Calculated properties

Task: estimate the MACE-MPA-0 (machine-learned potential) result for Mg5ZnGaAl3O12 [Cm].
Answer: heat of formation -2.62 eV atom⁻¹